Calculated properties

## ordered Ga0.25Al0.75P (space group #215), point defect Zr_Al, an ordered alloy, with the pure elements as reservoirs
rev-vdW-DF2 with HSE06 band edges results
remark: not checked against measurements
formation energy with Fermi level in mid gap: 0.98 eV
most stable charge with Fermi level in mid gap: 1 e